Within DFT (PBE), 2H-silicon carbide (space group #186) ([0001] axis strained uniaxially by +0.5%) is found to have an energy relative to the unstrained structure of 0.415 meV/atom and a longitudinal stress in uniaxial tension (+) or compression (−) of 2.598 GPa.